First-principles data

When S substituting for N in Fe6Ga2N (space group P4/mmm) (1 in 4) is calculated with DFT (PBEsol), the D(E) averaged from about 0.4 eV below to about 0.4 eV above EF is 0.903 states/eV per atom, the electron spin polarization in an energy window around EF is -25.51 %, the net spin magnetic moment per cell is 36.15 μB and the largest on-site spin moment is 2.224 μB.
When AuCu2Zn (space group P4/mmm) is calculated with DFT (PBEsol), the D(E) averaged from about 0.4 eV below to about 0.4 eV above EF is 0.307 states/eV per atom.
When ZrAuGe2 (space group P4/nmm) is calculated with r2SCAN+D3(BJ), the D(E) averaged from about 0.4 eV below to about 0.4 eV above EF is 0.412 states/eV per atom.
When a platinum dopant on a palladium site (Pt(Pd)) (site 1 of 3) in Pd-Ni-Cu-Sn compound Pd4NiCuSn2 (space group Pmmm, #47) (doped with 6.25% platinum) is calculated with DFT (LDA), the D(E) averaged from about 0.4 eV below to about 0.4 eV above EF is 0.403 states/eV per atom.
We ran DFT (LDA) on the Au-Cu compound AuCu3 (space group P63/mmc, #194) and found that its D(E) averaged from about 0.4 eV below to about 0.4 eV above EF is 0.327 states/eV per atom.
When a neutral tantalum-on-iridium antisite defect (Ta(Ir)) in Ta-Ir compound Ta7Ir (space group Pm-3, #200) (32-site supercell) is calculated with DFT (PBEsol), the D(E) averaged from about 0.4 eV below to about 0.4 eV above EF is 0.931 states/eV per atom.
When the Mo-Fe-Ir compound MoFeIr6 (space group P4/mmm, #123) is calculated with r2SCAN+rVV10 (remark: not the ground state), the D(E) averaged from about 0.4 eV below to about 0.4 eV above EF is 0.687 states/eV per atom, the electron spin polarization in an energy window around EF is 14.92 % and the largest on-site spin moment is 3.391 μB.
When Li substituting for Ag (site 3 of 3) in Ca2Ag4ZnAl3 (space group P-4m2) (1 in 16) is calculated with HSE12s (remark: doubtful: the cells may differ in a second way, such as a distortion that only some of them made, so their differences needn't come from the stated change), the D(E) averaged from about 0.4 eV below to about 0.4 eV above EF is 0.425 states/eV per atom.
When Ti6Rh7Al16 (space group Fm-3m) is calculated with r2SCAN+rVV10, the D(E) averaged from about 0.4 eV below to about 0.4 eV above EF is 0.519 states/eV per atom.
We ran DFT (r2SCAN) on the Mg-Y-Ag-Zn compound Mg3Y3AgZn2 (space group P31m, #157) and found that its D(E) averaged from about 0.4 eV below to about 0.4 eV above EF is 0.773 states/eV per atom.
We ran DFT (r2SCAN) on a neutral germanium interstitial (Ge(i)) in Ge5Si2C (space group Cmm2, #35) (32-site supercell) and found that its D(E) averaged from about 0.4 eV below to about 0.4 eV above EF is 0.212 states/eV per atom.
We ran DFT (r2SCAN) on the Sc-Fe-Al compound Sc2Fe3Al (space group P63/mmc, #194) and found that its D(E) averaged from about 0.4 eV below to about 0.4 eV above EF is 0.843 states/eV per atom, its electron spin polarization in an energy window around EF is -37.44 % and its largest on-site spin moment is 2.383 μB.
We ran HSEsol on a neutral Pd vacancy (site 2 of 3) in Pd3NiGe4 (space group Pm) (32-atom cell) and found that its D(E) averaged from about 0.4 eV below to about 0.4 eV above EF is 0.240 states/eV per atom.
When Sc2Cu10Ga13Si (space group Cm) is calculated with HSEsol, the D(E) averaged from about 0.4 eV below to about 0.4 eV above EF is 0.210 states/eV per atom.
When a neutral palladium interstitial (Pd(i)) in palladium thallium fluoride (PdTl2F5) (space group P4/mmm, #123) (32-site supercell) is calculated with r2SCAN-L, the D(E) averaged from about 0.4 eV below to about 0.4 eV above EF is 0.224 states/eV per atom.
We ran HSEsol on lanthanum tin selenide (LaSnSe) (space group I4/mmm, #139) and found that its D(E) averaged from about 0.4 eV below to about 0.4 eV above EF is 0.381 states/eV per atom.
We ran r2SCAN+SOC on a neutral Pt-on-Y antisite in Y2Pt3AlSi4 (space group P-4m2) (30-atom cell) and found that its D(E) averaged from about 0.4 eV below to about 0.4 eV above EF is 0.291 states/eV per atom.
We ran vdW-DF3-opt2 on a gold dopant on a titanium site (Au(Ti)) in Ti2AlC MAX phase (substitution level 1/16) and found that its D(E) averaged from about 0.4 eV below to about 0.4 eV above EF is 0.499 states/eV per atom.
We ran r2SCAN+SOC on a neutral vacancy on the germanium sublattice (V(Ge)) (next to 2 Ni and 7 Pt) in platinum nickel germanide (Pt5NiGe3) (space group Cm, #8) (27-site supercell) and found that its D(E) averaged from about 0.4 eV below to about 0.4 eV above EF is 0.517 states/eV per atom.
When a barium dopant on a potassium site (Ba(K)) in potassium sodium chromium oxide (KNa2CrO4) (space group I-42m, #121) (substitution level 1/4) is calculated with DFT (PBEsol), the D(E) averaged from about 0.4 eV below to about 0.4 eV above EF is 0.327 states/eV per atom, the electron spin polarization in an energy window around EF is 99.82 %, the net spin magnetic moment per cell is 5 μB and the largest on-site spin moment is 0.969 μB.
When a neutral vacancy on the molybdenum sublattice (V(Mo)) in Mo-Pt-Ni compound MoPtNi2 (space group I4/mmm, #139) (32-site supercell) is calculated with hybrid DFT (HSE06), the D(E) averaged from about 0.4 eV below to about 0.4 eV above EF is 0.518 states/eV per atom.
When a neutral cobalt-on-aluminum antisite defect (Co(Al)) in yttrium cobalt aluminum silicide (Y3CoAl3Si2) (space group P31m, #157) (27-site supercell) is calculated with DFT (PBEsol), the D(E) averaged from about 0.4 eV below to about 0.4 eV above EF is 0.487 states/eV per atom, the electron spin polarization in an energy window around EF is -12.05 %, the net spin magnetic moment per cell is 1.516 μB and the largest on-site spin moment is 1.060 μB.
When the Pd-Ni compound PdNi7 (space group P4/mmm, #123) is calculated with HISS (remark: doubtful: the cell isn't fully relaxed), the D(E) averaged from about 0.4 eV below to about 0.4 eV above EF is 0.408 states/eV per atom, the electron spin polarization in an energy window around EF is -53.08 % and the largest on-site spin moment is 1.216 μB.
We ran r2SCAN+D4 on strontium copper oxide (Sr2Cu3O5) (space group Cmmm, #65) and found that its D(E) averaged from about 0.4 eV below to about 0.4 eV above EF is 0.252 states/eV per atom.